[DLPNO-CCSD(T)/CBS//B3LYP-D4 plus ωB97M-V/SMD solvation] Si–F bond cleavage in Si(OH)2F-F by H2O in aqueous solution, 3 additional explicit water molecules, pure water, associative mechanism (remark: this method missed its lab check): relative Gibbs energy of the pre-reactive complex (25 °C, separated reactants as zero) = 8.6 kJ mol⁻¹, G(TS1) − G(separated reactants) for Si–O formation at 25 °C = 27.6 kJ mol⁻¹, G(first intermediate, adduct) − G(separated reactants) at 25 °C = 20.3 kJ mol⁻¹, TS2 free energy referenced to the free reactants (H-transfer step, T = 25 °C) = 37.1 kJ mol⁻¹, ΔG(separated reactants → adduct Int2) at 25 °C = 36.5 kJ mol⁻¹, G(TS3) − G(separated reactants) at 25 °C for Si–F bond breaking with 2 H transfers = 59.9 kJ mol⁻¹
[LC-ωPBE-D3(BJ)/SMD//B3LYP-D4] the aqueous cleavage of the Ge-Si bond of GeH2(OH)-SiH3 (a cluster model of SiGe) by water, 3 further explicit waters, in pure water, direct path with no adduct (remark: this method missed its lab check): relative Gibbs energy of the pre-reactive complex (25 °C, separated reactants as zero) = 12.5 kJ mol⁻¹, Gibbs free energy of the first transition state (Ge–O formation, Ge–Si cleavage and H transfer) relative to the separated reactants at 25 °C = 179.2 kJ mol⁻¹, Gibbs free energy change from the separated reactants to the bond-cleaved intermediate bearing a new group on the central atom at 25 °C = 161.6 kJ mol⁻¹, relative free energy of the product complex (PC) at 25 °C, with the sum of the isolated reactants set to zero = -3.0 kJ mol⁻¹
[ωB97M-V/C-PCM//B3LYP-D4] Ge–Si oxidation by Cl2(aq) in SiGe modeled as the GeH2(SiH3)-SiH3 cluster, microsolvated by 3 additional waters, 1 mol/L etchant, concerted oxidation (remark: this method missed its lab check): relative Gibbs energy of the pre-reactive complex (25 °C, separated reactants as zero) = 38.2 kJ mol⁻¹, transition-state free energy relative to infinitely separated reactants at 25 °C (Ge–Cl and Si–Cl bonds form as Ge–Si and Cl–Cl bonds break) = 112.1 kJ mol⁻¹, relative free energy of the product complex (PC) at 25 °C, with the sum of the isolated reactants set to zero = -316.8 kJ mol⁻¹
[ωB97M-V/SMD//B3LYP-D4] the aqueous cleavage of the Si-O bond of Si(CH3)3-OSiH3 (a cluster model of a low-k organosilicate) by HF with H3O⁺, 3 further explicit waters, etchant at 1 mol/L, its parts already together, direct path with no adduct (remark: this method missed its lab check): relative Gibbs energy of the pre-reactive complex (25 °C, separated reactants as zero) = 24.1 kJ mol⁻¹, relative Gibbs energy of the TS at 25 °C (Si-F formation, Si-O cleavage and 3 H transfers, separated reactants = 0) = 79.5 kJ mol⁻¹, relative free energy of the product complex (PC) at 25 °C, with the sum of the isolated reactants set to zero = 9.5 kJ mol⁻¹
[ωB97M-V/C-PCM//B3LYP-D4] Hf-O bond breaking by H2O2(aq), without O-O scission, in HfO2 modeled as a Hf(OH)2F-OHf(OH)3 cluster, 3 additional explicit waters, etchant concentration 1 mol/L, via initial coordination of the entering group to the metal (remark: this method missed its lab check; includes the metal's uptake of water; the metal may hold too few waters; forms with a further bridge, which can be much lower, were left out): relative Gibbs energy of the pre-reactive complex (25 °C, separated reactants as zero) = -91.3 kJ mol⁻¹, relative Gibbs energy of intermediate 1 (bond intact, new group other than H2O on the metal center, 25 °C, separated reactants = 0) = -125.2 kJ mol⁻¹, ΔG of the second intermediate vs. separated reactants (bond intact, new ligand other than H2O on the metal, 25 °C) = -163.9 kJ mol⁻¹, G(TS3, 2 H transfers) − ΣG(isolated reactants) at 25 °C = -100.4 kJ mol⁻¹, free-energy change from the separated reactants to the third intermediate at 25 °C (scissile bond intact, incoming non-water group coordinated to the metal) = -97.2 kJ mol⁻¹, Gibbs energy of the fourth intermediate relative to the separated reactants (with the bond whole and a new group other than water on the metal, 25 °C) = -96.8 kJ/mol
[LC-ωPBE-D3(BJ)/SMD//B3LYP-D4] acid hydrolysis of the Y–O bond in the Y2O3 cluster model Y(OH)F(H2O)-OY(OH)2(H2O) by aqueous H3O⁺, hydrolysis reaction, 3 additional explicit waters, etchant concentration 1 mol/L (remark: this method missed its lab check; includes the metal's uptake of water; the metal may hold too few waters; forms with a further bridge, which can be much lower, were left out): relative Gibbs energy of the pre-reactive complex (25 °C, separated reactants as zero) = -108.9 kJ mol⁻¹, Gibbs energy of activation Δ‡G from separated reactants (yttrium–oxygen bond cleavage, T = 25 °C) = -63.1 kJ mol⁻¹, relative free energy of the product complex (PC) at 25 °C, with the sum of the isolated reactants set to zero = -78.5 kJ mol⁻¹
[ωB97M-V/SMD//B3LYP-D4] the aqueous cleavage of the Si-N bond of Si(OH)3-NHSiH3 (a cluster model of silicon nitride) by HF2⁻ with NH4⁺, 3 further explicit waters, etchant at 1 mol/L, its parts already together, associative path (remark: this method missed its lab check): relative Gibbs energy of the pre-reactive complex (25 °C, separated reactants as zero) = 8.4 kJ mol⁻¹, G(TS1) − G(separated reactants) for Si–F formation at 25 °C = 47.5 kJ mol⁻¹, G(first intermediate, adduct) − G(separated reactants) at 25 °C = 27.0 kJ mol⁻¹, TS2 free energy referenced to the free reactants (H-transfer step, T = 25 °C) = 45.5 kJ mol⁻¹, ΔG(separated reactants → adduct Int2) at 25 °C = 0.5 kJ mol⁻¹, relative free energy of the product complex (PC) at 25 °C, with the sum of the isolated reactants set to zero = -23.6 kJ mol⁻¹
[PBE0-D3(BJ)/SMD//B3LYP-D4] Si–O bond cleavage in Si(OH)3-OSiH3 (a cluster model of SiO2) by H3PO4 in aqueous solution, microsolvated by 3 extra waters, 1 mol/L etchant, associative route (remark: this method missed its lab check): relative Gibbs energy of the pre-reactive complex (25 °C, separated reactants as zero) = 16.7 kJ mol⁻¹, G(TS1) − G(separated reactants) for Si–O formation at 25 °C = 46.9 kJ mol⁻¹, G(first intermediate, adduct) − G(separated reactants) at 25 °C = 41.4 kJ mol⁻¹, ΔG(separated reactants → adduct Int2) at 25 °C = 68.3 kJ mol⁻¹, relative free energy of the product complex (PC) at 25 °C, with the sum of the isolated reactants set to zero = 24.1 kJ mol⁻¹
[ωB97M-V/C-PCM//B3LYP-D4] H2F3⁻-mediated Si–N bond breaking in the Si(NH2)2(OH)-NHSiH3 cluster model of silicon nitride in water, microsolvated by 3 extra waters, 1 mol/L etchant, associative route (remark: this method missed its lab check): relative Gibbs energy of the pre-reactive complex (25 °C, separated reactants as zero) = 15.5 kJ mol⁻¹, G(TS1) − G(separated reactants) for Si–F formation at 25 °C = 31.3 kJ mol⁻¹, G(first intermediate, adduct) − G(separated reactants) at 25 °C = -31.4 kJ mol⁻¹, Gibbs energy ΔG at 25 °C of transition state 2 (2 hydrogen transfers) referenced to infinitely separated reactants = -5.8 kJ mol⁻¹, ΔG(separated reactants → adduct Int2) at 25 °C = -30.3 kJ mol⁻¹, ΔG(TS3, Si–F formation) vs. separated reactants at 25 °C = 2.7 kJ mol⁻¹
[r²SCAN-D4/SMD//B3LYP-D4] aqueous cleavage of the Si-B bond of SiH2(OH)-BH3⁻ (a cluster model of boron-doped silicon) by F⁻, adduct-free direct pathway, 1 M etchant, 3 added explicit waters (remark: this method missed its lab check; continuum solvation is poor at so high a charge): relative Gibbs energy of the pre-reactive complex (25 °C, separated reactants as zero) = 19.0 kJ mol⁻¹, free energy ΔG at 25 °C of the first activated complex, for transfer of H, taking the separated reactants as zero = 132.0 kJ mol⁻¹, intermediate Gibbs free energy w.r.t. reactants at infinite separation (unbroken bond, 25 °C) = 64.0 kJ mol⁻¹, Gibbs energy of the second transition state relative to the separated reactants (Si-F forms and Si-B breaks, 25 °C) = 80.6 kJ/mol, relative free energy of the product complex (PC) at 25 °C, with the sum of the isolated reactants set to zero = -62.2 kJ mol⁻¹
[r²SCAN-D4/SMD//B3LYP-D4] oxidation of SiH3–SnH3 (SiGeSn model cluster) at the Si–Sn bond by CH3COOOH(aq), microsolvated by 3 additional waters, 1 mol/L etchant, concerted oxidation (remark: this method missed its lab check): relative Gibbs energy of the pre-reactive complex (25 °C, separated reactants as zero) = 25.4 kJ mol⁻¹, Gibbs energy of the transition state relative to the separated reactants (Si-O forms, Sn-O forms, Si-Sn breaks, O-O breaks and 2 H transfers, 25 °C) = 69.7 kJ/mol, relative free energy of the product complex (PC) at 25 °C, with the sum of the isolated reactants set to zero = -393.2 kJ mol⁻¹
[ωB97M-V/SMD//B3LYP-D4] the aqueous cleavage of the Si-O bond of Si(OSiH3)F2-OSiH3 (a cluster model of SiO2) by F⁻ with NH4⁺, 3 further explicit waters, etchant at 1 mol/L, its parts already together, associative path (remark: this method missed its lab check): relative Gibbs energy of the pre-reactive complex (25 °C, separated reactants as zero) = 15.4 kJ mol⁻¹, G(first intermediate, adduct) − G(separated reactants) at 25 °C = -8.2 kJ mol⁻¹, Gibbs free energy change ΔG on going from the separated reactants to the second TS (Si–O bond formation) at 25 °C = 16.7 kJ mol⁻¹, ΔG(separated reactants → adduct Int2) at 25 °C = 5.0 kJ mol⁻¹, G(TS3, 3 H transfers) − ΣG(isolated reactants) at 25 °C = 42.9 kJ mol⁻¹, Gibbs energy ΔG at 25 °C of the third intermediate (an adduct) referenced to infinitely separated reactants = 28.7 kJ mol⁻¹
[PBE0-D3(BJ)/SMD//B3LYP-D4] H3PO4-assisted hydrolysis of the Si–N bond in the silicon oxynitride cluster model Si(NHSiH3)(OSiH3)(OH)-NHSiH3 in aqueous solution, microsolvated by 3 extra waters, 1 mol/L etchant, associative route (remark: this method missed its lab check): relative Gibbs energy of the pre-reactive complex (25 °C, separated reactants as zero) = 19.1 kJ mol⁻¹, G(TS1) − G(separated reactants) for Si–O formation at 25 °C = 51.5 kJ mol⁻¹, G(first intermediate, adduct) − G(separated reactants) at 25 °C = 36.0 kJ mol⁻¹, ΔG(separated reactants → adduct Int2) at 25 °C = 27.0 kJ mol⁻¹, Gibbs energy ΔG of the Si–N bond-breaking transition state TS3 at 25 °C referenced to infinitely separated reactants = 37.2 kJ mol⁻¹, relative free energy of the product complex (PC) at 25 °C, with the sum of the isolated reactants set to zero = -34.3 kJ mol⁻¹
[PBE0-D3(BJ)/SMD//B3LYP-D4] Si-Si bond-breaking attack of HF2⁻(aq) on the SiH2F-SiH3 cluster model of silicon, microsolvated by 3 extra waters, 1 mol/L etchant, associative route (remark: this method missed its lab check): relative Gibbs energy of the pre-reactive complex (25 °C, separated reactants as zero) = 25.5 kJ mol⁻¹, G(first intermediate, adduct) − G(separated reactants) at 25 °C = 13.1 kJ mol⁻¹, Gibbs free energy of TS2 (Si–Si bond cleavage) relative to the separated reactants at 25 °C = 70.5 kJ mol⁻¹, relative free energy of the bond-cleaved second intermediate bearing a new group on its center (25 °C, sum of isolated reactants set to zero) = 65.9 kJ mol⁻¹, relative free energy ΔG of the bond-cleaved intermediate Int3 bearing a new group on the centre at 25 °C (separated reactants taken as zero) = 50.5 kJ mol⁻¹, relative free energy of the product complex (PC) at 25 °C, with the sum of the isolated reactants set to zero = -92.9 kJ mol⁻¹
[LC-ωPBE-D3(BJ)/SMD//B3LYP-D4] H3PO4-assisted aqueous Si–N bond hydrolysis at Si(OH)2-NH in the cyclic silicon nitride cluster model Si(OH)2NH(SiH2NH)3, microsolvated by 3 extra waters, 1 mol/L etchant, associative route (remark: this method missed its lab check): relative Gibbs energy of the pre-reactive complex (25 °C, separated reactants as zero) = 20.9 kJ mol⁻¹, G(TS1) − G(separated reactants) for Si–O formation at 25 °C = 47.6 kJ mol⁻¹, G(first intermediate, adduct) − G(separated reactants) at 25 °C = 32.9 kJ mol⁻¹, TS2 free energy referenced to the free reactants (H-transfer step, T = 25 °C) = 45.5 kJ mol⁻¹, ΔG(separated reactants → adduct Int2) at 25 °C = 28.9 kJ mol⁻¹, Gibbs energy ΔG of the Si–N bond-breaking transition state TS3 at 25 °C referenced to infinitely separated reactants = 40.2 kJ mol⁻¹
[LC-ωPBE-D3(BJ)/SMD//B3LYP-D4] aqueous cleavage of the Ge-Ge bond of GeH2(GeH3)-GeH3 (a cluster model of germanium) by water (helped by ethylenediamine), adduct-free direct pathway, 1 M etchant, 3 added explicit waters (remark: this method missed its lab check): relative Gibbs energy of the pre-reactive complex (25 °C, separated reactants as zero) = 19.9 kJ mol⁻¹, Gibbs free energy change from the separated reactants to the bond-cleaved intermediate bearing a new group on the central atom at 25 °C = 112.9 kJ mol⁻¹, TS2 free energy referenced to the free reactants (H-transfer step, T = 25 °C) = 130.3 kJ mol⁻¹, relative free energy of the product complex (PC) at 25 °C, with the sum of the isolated reactants set to zero = 41.1 kJ mol⁻¹
[LC-ωPBE-D3(BJ)/SMD//B3LYP-D4] cleavage of the Si–Br bond in Si(SiH3)3–Br (a cluster model of halogen-etched silicon) by H3PO4 in aqueous solution, microsolvated by 3 extra waters, 1 mol/L etchant, associative route (remark: this method missed its lab check): relative Gibbs energy of the pre-reactive complex (25 °C, separated reactants as zero) = 27.0 kJ mol⁻¹, G(TS1) − G(separated reactants) for Si–O formation at 25 °C = 30.2 kJ mol⁻¹, relative Gibbs energy of the intermediate adduct (25 °C, separated reactants taken as zero) = 21.3 kJ mol⁻¹, relative free energy of the product complex (PC) at 25 °C, with the sum of the isolated reactants set to zero = -4.8 kJ mol⁻¹
[LC-ωPBE-D3(BJ)/SMD//B3LYP-D4] splitting of the Zn(OH)(H2O)2-OIn(OH)2(H2O) cluster at its Zn-O linkage by OH⁻ in aqueous medium (model for IGZO, ITO and other In, Ga, Zn or Sn oxides), hydrolysis reaction, 3 additional explicit waters, etchant concentration 1 mol/L (remark: this method missed its lab check; includes the metal's uptake of water; the metal may hold too few waters; forms with a further bridge, which can be much lower, were left out): relative Gibbs energy of the pre-reactive complex (25 °C, separated reactants as zero) = -29.8 kJ mol⁻¹, Gibbs energy of activation Δ‡G from separated reactants (zinc–oxygen bond cleavage, T = 25 °C) = 18.9 kJ mol⁻¹, relative free energy of the product complex (PC) at 25 °C, with the sum of the isolated reactants set to zero = -10.7 kJ mol⁻¹
[ωB97M-V/C-PCM//B3LYP-D4] the aqueous cleavage of the Hf-O bond of Hf(OH)3-OSi(OH)3 (a cluster model of a silicate of Hf) by HF2⁻, 3 further explicit waters, etchant at 1 mol/L, a path on which the metal first binds the new group (remark: this method missed its lab check; includes the metal's uptake of water; the metal may hold too few waters; forms with a further bridge, which can be much lower, were left out): relative Gibbs energy of the pre-reactive complex (25 °C, separated reactants as zero) = -78.9 kJ mol⁻¹, G(TS1) − G(separated reactants) for Hf–F formation at 25 °C = -47.0 kJ mol⁻¹, relative Gibbs energy of intermediate 1 (bond intact, new group other than H2O on the metal center, 25 °C, separated reactants = 0) = -129.6 kJ mol⁻¹, Gibbs free energy change ΔG on going from the separated reactants to the second TS (Hf–F bond formation) at 25 °C = -61.5 kJ mol⁻¹, ΔG of the second intermediate vs. separated reactants (bond intact, new ligand other than H2O on the metal, 25 °C) = -155.8 kJ mol⁻¹, G(TS3, 2 H transfers) − ΣG(isolated reactants) at 25 °C = -112.8 kJ mol⁻¹
[r²SCAN-D4/SMD//B3LYP-D4] aqueous-phase reaction between HF2⁻ and SiH2(OH)–OSiH3 (hydrogen silsesquioxane cluster model) that breaks the Si–O bond, microsolvated by 3 extra waters, 1 mol/L etchant, associative route (remark: this method missed its lab check): relative Gibbs energy of the pre-reactive complex (25 °C, separated reactants as zero) = 16.5 kJ mol⁻¹, G(TS1) − G(separated reactants) for Si–F formation at 25 °C = 40.1 kJ mol⁻¹, relative Gibbs energy of the intermediate adduct (25 °C, separated reactants taken as zero) = 24.4 kJ mol⁻¹, relative free energy of the product complex (PC) at 25 °C, with the sum of the isolated reactants set to zero = 1.8 kJ mol⁻¹
[r²SCAN-D4/SMD//B3LYP-D4] Ge–Si oxidation by H2O2(aq) in SiGe modeled as the Ge(SiH3)F2-SiH3 cluster, with 3 extra water molecules treated explicitly, 1 mol L⁻¹ etchant, oxidation via a multistep mechanism (remark: this method missed its lab check): relative Gibbs energy of the pre-reactive complex (25 °C, separated reactants as zero) = 20.1 kJ mol⁻¹, Gibbs energy of the first transition state relative to the separated reactants (Si-O forms, Ge-Si breaks and H transfer, 25 °C) = 49.5 kJ/mol, Gibbs energy of the reaction intermediate referenced to the infinitely separated reactants (after bond scission, with no group in its place, 25 °C) = 32.2 kJ mol⁻¹, Gibbs energy of the second transition state relative to the separated reactants (Ge-O forms, O-O breaks and H transfer, 25 °C) = 43.7 kJ/mol
[LC-ωPBE-D3(BJ)/SMD//B3LYP-D4] silicon–carbon bond scission by the HF2⁻ ion in water for SiC or SiCO modeled as the cluster Si(OH)3-CH2SiH3, microsolvated by 2 extra waters, 1 mol/L etchant, associative route (remark: this method missed its lab check): relative Gibbs energy of the pre-reactive complex (25 °C, separated reactants as zero) = 10.4 kJ mol⁻¹, G(TS1) − G(separated reactants) for Si–F formation at 25 °C = 59.1 kJ mol⁻¹, relative Gibbs energy of the intermediate adduct (25 °C, separated reactants taken as zero) = 38.2 kJ mol⁻¹, Gibbs energy at 25 °C of the second transition state, where the Si–C bond is cleaved and hydrogen is transferred, referenced to infinitely separated reactants = 165.0 kJ mol⁻¹, relative free energy of the product complex (PC) at 25 °C, with the sum of the isolated reactants set to zero = -74.2 kJ mol⁻¹
[ωB97M-V/SMD//B3LYP-D4] W–O bond cleavage in WO2(OH)-OWO2OH (a cluster model of WO3) by HCl in aqueous solution, 3 additional explicit water molecules, 1 M preassociated etchant, incoming ligand binds to the metal first (remark: this method missed its lab check; includes the metal's uptake of water; the metal may hold too few waters; forms with a further bridge, which can be much lower, were left out): relative Gibbs energy of the pre-reactive complex (25 °C, separated reactants as zero) = -23.8 kJ mol⁻¹, G(TS1) − G(separated reactants) for W–Cl formation at 25 °C = -18.8 kJ mol⁻¹, relative Gibbs energy of intermediate 1 (bond intact, new group other than H2O on the metal center, 25 °C, separated reactants = 0) = -37.1 kJ mol⁻¹, TS2 free energy referenced to the free reactants (H-transfer step, T = 25 °C) = 2.7 kJ mol⁻¹, ΔG of the second intermediate vs. separated reactants (bond intact, new ligand other than H2O on the metal, 25 °C) = -12.6 kJ mol⁻¹, relative free energy of the product complex (PC) at 25 °C, with the sum of the isolated reactants set to zero = 19.7 kJ mol⁻¹
[PBE0-D3(BJ)/SMD//B3LYP-D4] HCl-induced cleavage of the Si–H bond in a Si(OSiH3)3-H cluster representing native silicon oxide in water, extra explicit H2O: 3, etchant: 1 mol/L, preassociated, pathway: direct, no adduct (remark: this method missed its lab check): relative Gibbs energy of the pre-reactive complex (25 °C, separated reactants as zero) = 33.8 kJ mol⁻¹, ΔGTS relative to the free reactants at 25 °C (Si–Cl formed, Si–H broken, 2 H transferred) = 129.5 kJ mol⁻¹, relative free energy of the product complex (PC) at 25 °C, with the sum of the isolated reactants set to zero = -7.6 kJ mol⁻¹
[ωB97M-V/C-PCM//B3LYP-D4] cleavage of the Si–O bond by aqueous H2F3⁻ in the Si(OH)3-OSiH3 cluster model of SiO2, microsolvated by 3 extra waters, 1 mol/L etchant, associative route (remark: this method missed its lab check): relative Gibbs energy of the pre-reactive complex (25 °C, separated reactants as zero) = 18.9 kJ mol⁻¹, ΔG_TS1 referenced to the separate reactants (Si–F bond making and H transfer, T = 25 °C) = 48.2 kJ mol⁻¹, G(first intermediate, adduct) − G(separated reactants) at 25 °C = 30.3 kJ mol⁻¹, TS2 free energy referenced to the free reactants (H-transfer step, T = 25 °C) = 37.8 kJ mol⁻¹, ΔG(separated reactants → adduct Int2) at 25 °C = 32.7 kJ mol⁻¹, Gibbs energy ΔG of transition state 3 (hydrogen transfer step) with respect to infinitely separated reactants at 25 °C = 44.3 kJ mol⁻¹
[LC-ωPBE-D3(BJ)/SMD//B3LYP-D4] the aqueous oxidation of the Ge-Si bond of Ge(SiH3)(OH)2-SiH3 (a cluster model of SiGe) by ClO⁻, 3 further explicit waters, etchant at 1 mol/L, multistep oxidation (remark: this method missed its lab check): relative Gibbs energy of the pre-reactive complex (25 °C, separated reactants as zero) = 22.5 kJ mol⁻¹, G(TS1) − G(separated reactants) for Si–O formation at 25 °C = 43.6 kJ mol⁻¹, intermediate Gibbs free energy w.r.t. reactants at infinite separation (unbroken bond, 25 °C) = 45.3 kJ mol⁻¹, Gibbs energy of the second transition state relative to the separated reactants (Ge-O forms, Ge-Si breaks and O-Cl breaks, 25 °C) = 63.2 kJ/mol, relative free energy of the product complex (PC) at 25 °C, with the sum of the isolated reactants set to zero = -412.5 kJ mol⁻¹
[PBE0-D3(BJ)/SMD//B3LYP-D4] wet-etch step in which aqueous F⁻ breaks the Ge-Si bond of the SiGe cluster model GeF3-SiH3, microsolvated by 3 extra waters, 1 mol/L etchant, associative route (remark: this method missed its lab check): relative Gibbs energy of the pre-reactive complex (25 °C, separated reactants as zero) = 42.3 kJ mol⁻¹, G(first intermediate, adduct) − G(separated reactants) at 25 °C = -10.5 kJ mol⁻¹, Gibbs free energy change ΔG on going from the separated reactants to the second TS (Ge–O bond formation) at 25 °C = 2.9 kJ mol⁻¹, ΔG(separated reactants → adduct Int2) at 25 °C = 1.9 kJ mol⁻¹, G(TS3) − G(separated reactants) at 25 °C for Ge–Si bond breaking with 2 H transfers = 139.5 kJ mol⁻¹, relative free energy of the product complex (PC) at 25 °C, with the sum of the isolated reactants set to zero = -22.2 kJ mol⁻¹
[ωB97M-V/SMD//B3LYP-D4] the aqueous cleavage of the Si-Si bond of SiHF2-SiH3 (a cluster model of silicon) by F⁻, 3 further explicit waters, etchant at 1 mol/L, associative path (remark: this method missed its lab check): relative Gibbs energy of the pre-reactive complex (25 °C, separated reactants as zero) = 28.7 kJ mol⁻¹, G(TS1) − G(separated reactants) for Si–F formation at 25 °C = 29.4 kJ mol⁻¹, G(first intermediate, adduct) − G(separated reactants) at 25 °C = -14.2 kJ mol⁻¹, Gibbs free energy change ΔG on going from the separated reactants to the second TS (Si–O bond formation) at 25 °C = 16.0 kJ mol⁻¹, ΔG(separated reactants → adduct Int2) at 25 °C = 13.2 kJ mol⁻¹, Gibbs energy of the third transition state relative to the separated reactants (Si-Si breaks, 25 °C) = 51.5 kJ/mol
[LC-ωPBE-D3(BJ)/SMD//B3LYP-D4] aqueous oxidation of the Si-Si bond of SiF-Si under the dimer of a nine-atom cage cut from Si(100) and capped with H (a cluster model of silicon) by HO2⁻, with 3 extra water molecules treated explicitly, 1 mol L⁻¹ etchant, oxidation via a multistep mechanism (remark: this method missed its lab check): relative Gibbs energy of the pre-reactive complex (25 °C, separated reactants as zero) = 21.1 kJ mol⁻¹, G(TS1) − G(separated reactants) for Si–O formation at 25 °C = 29.3 kJ mol⁻¹, relative Gibbs energy of the intermediate adduct (25 °C, separated reactants taken as zero) = -6.1 kJ mol⁻¹, ΔG(isolated reactants → TS2) at 25 °C (Si-O forms while Si-Si and O-O break in TS2) = 18.4 kJ mol⁻¹, relative free energy of the product complex (PC) at 25 °C, with the sum of the isolated reactants set to zero = -518.1 kJ mol⁻¹
[ωB97M-V/C-PCM//B3LYP-D4] germanium-silicon bond oxidation by an aqueous etchant of H2O2 plus NH3 in the GeH2(SiH3)-SiH3 cluster used to model SiGe, 3 additional explicit water molecules, 1 M preassociated etchant, stepwise oxidation (remark: this method missed its lab check): relative Gibbs energy of the pre-reactive complex (25 °C, separated reactants as zero) = 42.0 kJ mol⁻¹, G(TS1) − G(separated reactants) for Si–O formation at 25 °C = 64.2 kJ mol⁻¹, Gibbs free energy change from the isolated reactants to the first intermediate, in which the bond remains intact, at 25 °C = 55.5 kJ mol⁻¹, Gibbs energy of the Ge–Si cleavage transition state (TS2) at 25 °C measured from the reactants at infinite separation = 81.6 kJ mol⁻¹, ΔG(separated reactants → intermediate 2) at 25 °C (bond cleavage with no replacement) = 54.5 kJ mol⁻¹, relative free energy of the product complex (PC) at 25 °C, with the sum of the isolated reactants set to zero = -380.4 kJ mol⁻¹
[ωB97M-V/SMD//B3LYP-D4] cleavage of the In–O bond by aqueous HF2⁻ in the In(OH)F(H2O)-OIn(OH)2(H2O) cluster model of In2O3, 3 additional explicit waters, etchant concentration 1 mol/L, via initial coordination of the entering group to the metal (remark: this method missed its lab check; includes the metal's uptake of water; the metal may hold too few waters; forms with a further bridge, which can be much lower, were left out): relative Gibbs energy of the pre-reactive complex (25 °C, separated reactants as zero) = -71.6 kJ mol⁻¹, G_rel of the first TS (In-F forming, In-O breaking) at 25 °C, referenced to the free reactants = -36.0 kJ mol⁻¹, G(intermediate) − G(separated reactants) at 25 °C (bond intact, new non-aqua ligand on the metal) = -88.8 kJ mol⁻¹, relative free energy of the product complex (PC) at 25 °C, with the sum of the isolated reactants set to zero = -45.1 kJ mol⁻¹
[LC-ωPBE-D3(BJ)/SMD//B3LYP-D4] aqueous oxidation of the Si-H bond of Si(SiH3)3-H (a cluster model of silicon) by H2O2 with HF, one-step oxidation by 1 molar preassociated etchant with 3 added explicit waters (remark: this method missed its lab check): relative Gibbs energy of the pre-reactive complex (25 °C, separated reactants as zero) = 21.6 kJ mol⁻¹, Gibbs energy barrier at 25 °C measured from the free reactants (Si-H and O-O bond scission, Si-O and H-O bond formation, transfer of 4 H) = 182.0 kJ mol⁻¹, relative free energy of the product complex (PC) at 25 °C, with the sum of the isolated reactants set to zero = -384.4 kJ mol⁻¹